First-principles data

According to r2SCAN, tetragonal Sr4Sb2N (100) in I4/mmm, #139 (d_slab = 12.6 Å) has an electron work function of 3.46 eV. According to HSE06, a neutral In-on-Cu antisite in MgTiCu4In2 in P4/mmm (32-atom cell, from the pure elements) (remark: doubtful: it includes the strain energy of another functional's geometry) has a formation enthalpy of 1.34 eV. According to r2SCAN+SOC, a neutral Ga-site vacancy (site 3 of 3) in tetragonal Al3Ga4ZnSr2 in P-4m2, #115 (30-atom cell, μ_i = μ_i(pure element)) (remark: doubtful: it includes the strain energy of another functional's geometry) has a formation enthalpy of 1.85 eV. At the PBEsol level, tetragonal PdRhBaSb2 in P4/nmm, #129 shows a mean atomic volume of 23.0 Å3/atom. At the MACE-MPA-0 (machine-learned potential) level, orthorhombic Ga3ZnPd2Ir4Fe2Ti4 in Fmm2, #42 shows a G_Hill of 55.03 GPa, an E_VRH of 150.2 GPa, a maximum zone-centre vibrational frequency of the computational cell of 264.6 1/cm, an E_mix (ref. Ti2FeIr2PdZn2 and Ti2FeIr2PdGa2, both P-4m2) of -4.126 meV atom⁻¹, a Poisson's ratio (Hill) of 0.365 and a longitudinal acoustic velocity (polycrystalline average) of 4.755 km/s. According to r2SCAN, Cu substituting for Fe in Y2FeZnC in P4/mmm (1 in 6) has a density of electronic states g(E) within roughly 0.4 eV on either side of the Fermi level of 0.498 states/eV per atom. At the r2SCAN-L level, a neutral Sb-site vacancy in hexagonal Sn3Sc10Sb3 in P-62m, #189 (32-atom cell, μ_i = μ_i(pure element)) (remark: doubtful: it includes the strain energy of another functional's geometry) shows a formation enthalpy of 3.90 eV. At the N12 level, orthorhombic ordered Cd0.5Hg0.5S0.5Te0.5 in I212121, #24 shows a calculated occupied-unoccupied gap of 0.018 eV.